Computed values

formula & space group & theory & lowest optical phonon frequency at Γ (imaginary shown as negative) [1/cm] \\
\hline
ordered W$_{0.5}$Mo$_{0.5}$Rh & I4/mmm, #139 & PET-OMAD-S (machine-learned potential) & 132.2 \\
L10 FePt & P4/mmm, #123 & AM05 & 167.6 \\
As$_{2}$Se$_{3}$ & P$\bar{3}$m1, #164 & rVV10 & 32.37 \\
LaSr4 & R-3m & DFT-PBEsol & 61.50 \\